## Mg2Cr2O7 (C2/m), (1 1 0) surface plane, 14.8 Å film
r2SCAN+rVV10 results
magnetic moment: 0.18 μB/atom

## MgPb3S2Se2 (Pmm2), neutral Pb vacancy (site 1 of 3), 32-atom cell, from the pure elements
GGA-PBEsol results
formation energy: 2.02 eV

## MgCd4Se5 (I-4), (1 0 0) surface plane, 14.4 Å film
GGA-PBEsol results
ionization potential: 5.61 eV

## MnRh2Al3 (P4/mmm), (1 1 0) surface plane, 8.3 Å film
BLYP results
calculated band gap: 0.00 eV

## SrYSe2F (P4/nmm), (1 0 0) surface plane, 8.1 Å film
HSE results
ionization potential: 5.05 eV

## BaPtZnIn (R3m), (11-20) surface plane, 9.0 Å film
HSE results
calculated band gap: 0.00 eV

## Ta2Mo4B3C (Amm2)
r²SCAN results
density: 11.29 g/cm³
mean distance to the nearest neighbour: 2.200 Å
lattice constant a: 3.166 Å
lattice constant b: 8.544 Å
lattice constant c: 8.592 Å
mean distance from B to its nearest neighbour: 1.924 Å

## LiRuO3 (R-3c), (11-20) surface plane, 7.6 Å film
r²SCAN results
mean distance to the nearest neighbour: 1.838 Å
distance between the film's outermost nuclei: 7.493 Å
shortest distance between two atoms: 1.713 Å

## YNiAl3 (Pnma), (0 1 0) surface plane, 4.0 Å film
DFT-LDA results
remark: doubtful: it includes the strain energy of another functional's geometry
surface energy: 1.74 J/m2

## W2RuNi2Si4 (P3m1), (11-20) surface plane, 7.8 Å film
r²SCAN results
density of states within about 0.2 eV of the Fermi level: 0.428 states/eV per atom

## AuSn2Sb (R3m), (11-20) surface plane, 4.1 Å film
r²SCAN results
surface energy: 0.38 J/m2

## wurtz-stannite Cu2HgSiS4, cobalt incorporated on the mercury sublattice (CoHg), 1 in 4
BEEF-vdW results
remark: doubtful: it includes the strain energy of another functional's geometry
substitution energy: -0.26 eV

## ScNi6Si6 (P6/mmm)
HSE results
formation energy: -0.59 eV/atom

## CsRbLi4As2 (Pmm2), magnesium incorporated on the lithium sublattice (MgLi) (site 1 of 2), 1 in 16
r²SCAN results
calculated widest gap near the Fermi level: 0.899 eV
calculated gap between filled and empty levels: 0.000 eV

## TaRhCu4 (F-43m), neutral vacancy on the rhodium sublattice (VRh), 24-atom cell
GGA-PBEsol results
density of states within about 0.4 eV of the Fermi level: 0.474 states/eV per atom

## RuTlTeO6 (P312)
PBEsol+DMFT results
largest lasting moment of a d shell in the paramagnet: 0.896 μB
largest instantaneous moment of a d shell: 1.668 μB

## Li2BaSiTe4 (I-42m), (1 0 0) surface plane, 7.5 Å film
GGA-PBEsol results
calculated band gap: 1.69 eV

## Sr2CoOsO6 (I4/m), (1 0 0) surface plane, 8.2 Å film
r2SCAN+rVV10 results
work function: 4.63 eV

## Pt2Au13 (P-1), neutral vacancy on the gold sublattice (VAu) (site 6 of 7), 30-atom cell
GGA-PBEsol results
density of states within about 0.4 eV of the Fermi level: 0.334 states/eV per atom

## K2BaThS4 (P2/m), Sb substituting for S (next to 2 Ba, 3 K and 1 Th), 1 in 16
HSE results
remark: doubtful: it includes the strain energy of another functional's geometry
substitution energy: 3.64 eV

## YNi2Sb2 (P4/nmm), (1 0 0) surface plane, 6.5 Å film
r²SCAN results
surface energy: 0.85 J/m2

## Pt5PbSi (P4/mmm), Bi substituting for Si, 1 in 4
AM05 results
remark: doubtful: it includes the strain energy of another functional's geometry
substitution energy: 3.87 eV

## Ti3Ir2Ge3 (P-62m), silicon incorporated on the germanium sublattice (SiGe), 1 in 9
GGA-PBEsol results
density of states within about 0.4 eV of the Fermi level: 0.610 states/eV per atom

## Zr2CoNiGe2 (Pmc2_1)
GGA-PBEsol results
formation energy: -0.82 eV/atom

## PoHgSe2 (C2/m), freestanding sheet, 1 layer
DFT-LDA results
ionization potential: 5.63 eV

## Zr3TiN (R-3m)
GGA-PBEsol results
density of states within about 0.4 eV of the Fermi level: 0.916 states/eV per atom

## Ti5Mo3 (P4/mmm), (1 1 0) surface plane, 6.7 Å film
r²SCAN results
calculated band gap: 0.00 eV
experimental value: bulk Ti0.625Mo0.375 (alloy, bcc, Im-3m): band gap 0 eV (a metal, no gap)

## Au2CuSn3 (P6_322)
PET-MAD-S 1.6 (machine-learned potential) results
bulk modulus: 81 GPa

## Hg10SSeTe8 (P1), Sb substituting for Te (site 7 of 8), 1 in 16
r2SCAN+D4 results
remark: doubtful: the moment doesn't fit the electron count, so bands are partly filled on this k-mesh
net spin moment of the cell: 0.614 μB
largest spin moment on one atom: 0.099 μB

## La3GeS2 (P-3m1), (11-20) surface, 6.4 Å film
SOGGA results
remark: doubtful: it includes the strain energy of another functional's geometry
surface energy: 1.18 J/m2

## IrAl3 (Pnma), (100) surface, 10.6 Å film
HSE results
density of states within about 0.2 eV of the Fermi level: 0.348 states/eV per atom

## ScRuNiSi2 (I-4m2), (1 0 0) surface plane, 5.8 Å film
HSE results
work function: 4.55 eV